Simulation summary

We ran r²SCAN on wurtz-stannite Ag2CdS4Si and found that its energy separation ΔE to the next valence band is 0.13 eV.

When sodium actinium aluminum hydride (Na2AcAlH8) (No. 10) is calculated with r²SCAN, the energy separation ΔE to the next valence band is 0.62 eV.

We ran r²SCAN on CaMgGe2O6 (C2/c) and found that its energy separation ΔE to the next valence band is 0.27 eV.

We ran r²SCAN on sodium bismuth mercury fluoride (NaBiHgF6) (No. 143) and found that its energy separation ΔE to the next valence band is 0.83 eV.

We ran r2SCAN+rVV10 on ordered Bi2Se2.5S0.5 (No. 12) and found that its energy separation ΔE to the next valence band is 0.00 eV.

We ran r2SCAN+rVV10 on thallium platinum sulfide (TlPt2S3) (No. 166) and found that its energy separation ΔE to the next valence band is 0.23 eV.

We ran r²SCAN on S4ScSiTl (No. 11) and found that its energy separation ΔE to the next valence band is 0.13 eV.

When Ho2Si2O7 (P-1) is calculated with r²SCAN, the energy separation ΔE to the next valence band is 0.07 eV.

When sodium lithium zirconium oxide (Na3LiZr2O6) (No. 12) is calculated with r²SCAN, the energy separation ΔE to the next valence band is 0.00 eV.

We ran r2SCAN+rVV10 on potassium tin bromide (K2SnBr4) (No. 18) and found that its energy separation ΔE to the next valence band is 0.41 eV.

We ran r2SCAN+rVV10 on Ag2HgSiTe2Se2 (Fmm2) and found that its energy separation ΔE to the next valence band is 0.57 eV.

We ran r2SCAN+rVV10 on C16H14Br2N2 (No. 14) and found that its energy separation ΔE to the next valence band is 0.10 eV.